Calculations on rhombohedral K$_{4}$ZnSb$_{2}$ (space group R$\bar{3}$m) with AK13 (remark: doubtful) yield a direction-averaged hole mass m$_{h}$ (harmonic mean) of 4.858 m0.